Simulation summary

silicon (100)-(2×1) surface with one NH2 group and one hydrogen atom per dimer and the groups lined up on one side of the row, band of the rock of NH2 bonded to Hf and Si (one mode per cell) at the reacting site after the step N-H* + HfCl4 → N-HfCl3* + HCl, 1.2 nm² cell / r2SCAN+rVV10 (remark: not checked against measurements; this method's intensities are noisy on Si and Ge, and weak ones by twofold or more; the product may have lower forms) / IR intensity per cell with the field normal to the surface: 0.4 km/mol